Within HSE06 on r2SCAN geometries, an O atom (bonded to 3 In and 1 Zn; 3.46 Å from the defect) at an O vacancy holding one H (charge +1; as H on metal; the missing O was bonded to 4 In; nearest metals In at 2.0 Å, In at 2.3 Å, In at 2.4 Å, In at 2.4 Å and In at 3.4 Å) in amorphous phase of In-Ga-Zn-O with 3:1:2 cation stoichiometry (remark: such values missed their lab check; a learned potential made the glass; the structure isn't a minimum in HSE06; includes a lasting rearrangement of the glass) is found to have a ¹⁷O C_Q of -1.44 MHz.
An O atom (bonded to 2 In and 2 Zn at 1.94 to 2.22 Å) in amorphous In-Ga-Zn oxide (In:Ga:Zn = 4:2:3) (defect-free, quenched sample 3) was studied in r2SCAN with semicore states (remark: such values missed their lab check; a learned potential made the glass), where its ¹⁷O C_Q equals -1.59 MHz.